Relaxed structures from a DFT study of the gas-phase ligand exchange ScCl3 + In(CH3)3 → Sc(CH3)Cl2 + In(CH3)2Cl

They can include metastable forms and fragments. Learned potentials proposed many of the starting structures.

An intermediate (3 C, 3 Cl, 9 H, 1 In and 1 Sc atoms, singlet), relaxed in ωB97X-D3(BJ):
17
pbc="F F F"
Sc -0.45 1.954 1.187
Cl 0.862 3.594 2.091
Cl -2.515 1.655 2.116
Cl -0.569 2.073 -1.187
In -0.004 -0.454 -0.734
C 1.806 -0.697 -1.825
H 2.306 -1.639 -1.55
H 1.614 -0.713 -2.907
H 2.486 0.138 -1.602
C 0.679 0.016 1.448
H 1.534 0.691 1.657
H 1.122 -0.991 1.468
H 0.004 0.012 2.333
C -1.955 -1.297 -0.639
H -2.392 -1.386 -1.645
H -1.923 -2.299 -0.184
H -2.604 -0.656 -0.026
